Crystal  Symmetry  Case  Method  Average outward displacement of the defect's nearest neighbors [Å]  Maximum change in position of a host atom [Å]
TiNi4Au  F-43m  neutral Au vacancy, 24-atom cell  r2SCAN  -0.030  0.057
LiFePb2O6  R3  neutral O vacancy (next to 1 Fe and 1 Li), 40-atom cell  r2SCAN  0.218  0.353
PtS2  Fd-3m  neutral S-on-Pt antisite defect (S_Pt), 24-atom supercell  HSE06  0.040  0.061
Bi2Ta3S6  P63/mcm  neutral S-on-Bi antisite defect (S_Bi), 44-atom supercell  r2SCAN  -0.266  1.557
Ca2Rh3P  R-3m  neutral Rh vacancy, 24-atom cell  r2SCAN  0.010  0.147
B2 RhMn  -  neutral Rh vacancy (V_Rh), 32-atom supercell  PBEsol  -0.096  0.096
Ir3MnLa2P4  P-4m2  neutral Mn-on-P antisite defect (Mn_P) (site 1 of 3), 30-atom supercell  r2SCAN  0.074  0.145
Bi5AuCa8  I-4  neutral Ca-on-Bi antisite defect (Ca_Bi) (site 2 of 2), 28-atom supercell  r2SCAN  0.259  1.222
ScYSb2  P-3m1  neutral Y vacancy (V_Y), 36-atom supercell  r2SCAN  0.031  0.060
Sc2Y2O  P4/mmm  neutral Sc vacancy (V_Sc) (14-fold site), 30-atom supercell  r2SCAN  0.177  0.177
Al7NiTi4  Immm  neutral Ti vacancy (V_Ti) (next to 10 Al and 2 Ti), 36-atom supercell  r2SCAN  -0.026  0.168
Al3Zn3Ti2  Pmmm  neutral Al vacancy (V_Al) (site 2 of 3), 32-atom supercell  r2SCAN  -0.026  0.079
ordered In0.75Al0.25As  R-3m  neutral Al-on-As antisite defect (Al_As) (next to 6 In), 32-atom supercell  r2SCAN  0.113  0.133
HfSe5  Cmcm  neutral Se vacancy (V_Se) (6-fold site), 36-atom supercell  r2SCAN+D3(BJ)  -0.163  0.533
Al2Ga3BAs6  P3m1  neutral Al-on-Ga antisite defect (Al_Ga) (site 3 of 3), 48-atom supercell  r2SCAN  -0.002  0.004
CsK2InCl6  R3  neutral K-on-Cs antisite, 40-atom cell  HSE06  -0.145  0.201